DFT results

formula & symmetry & case & method & calculated bandgap energy [eV] \\
\hline
CdHg$_{3}$Br$_{8}$ (cadmium mercury bromide) & P-42m & (001) biaxial strain, ε = +2% & PBE+D3 & 1.50 \\